Task: estimate the WC result for ordered Cd₀.₄Hg₀.₆Te (I4̄m2).
Answer: formation energy -0.22 eV/atom

Task: estimate the LDA result for Co3N (P6322) (spins ferromagnetic) (remark: doubtful: it includes the strain energy of another functional's geometry).
Answer: formation energy -0.11 eV/atom

Q: What does LDA give for ordered Ta₀.₈Nb₀.₂Mo (P4/mmm) (remark: doubtful: it includes the strain energy of another functional's geometry)?
A: The formation energy is -0.16 eV/atom.

Task: estimate the MACE-MPA-0 (machine-learned potential) result for the Hf-Rh-Ag-Sn compound HfRhAgSn (F4̄3m).
Answer: formation energy -0.39 eV/atom

Q: What does PBEsol give for the Hf-Mo-Fe compound Hf₂Mo₃Fe (R3̄m)?
A: The formation energy is -0.16 eV/atom.

Q: What does optPBE-vdW give for ZnRhF₆ (zinc rhodium fluoride) (P3̄) (remark: doubtful: it includes the strain energy of another functional's geometry)?
A: The formation energy is -1.83 eV/atom.

Task: estimate the PBEsol result for TiCu4Cd (F-43m).
Answer: formation energy -0.07 eV/atom

Q: What does r2SCAN give for BaGa4O7 (Pmn21)?
A: The formation energy is -2.30 eV/atom.

Q: What does HSE06 give for ordered Mg₀.₂₅Hg₀.₅Zn₀.₂₅Te (R3m) (R3m configuration, 10% heteroatomic pairs)?
A: The formation energy is -0.54 eV/atom.

Task: estimate the PBE+U result for the Eu-Mn-Co-Ga compound Eu₂Mn₆Co₈Ga₃ (R3̄m).
Answer: formation energy 0.06 eV/atom

Task: estimate the BEEF-vdW result for Mg₈Pt₄Pd₂ZnAu (P2/m).
Answer: formation energy -0.71 eV/atom

Q: What does r2SCAN give for TaNi₂P₂ (tantalum nickel phosphide) (P3̄m1)?
A: The formation energy is -0.69 eV/atom.

Task: estimate the PET-OMat-S (machine-learned potential) result for InGaAl₂N₃P (Imm2).
Answer: formation energy -0.51 eV/atom

Q: What does r2SCAN give for Y2Mo2C3 (C2/m)?
A: The formation energy is -0.51 eV/atom.

Task: estimate the PET-MAD-S 1.6 (machine-learned potential) result for LiGaSTe (Cc).
Answer: formation energy -0.96 eV/atom

Q: What does rev-vdW-DF2 give for W₂MoS₄Se₂ (P6̄m2)?
A: The formation energy is -0.85 eV/atom.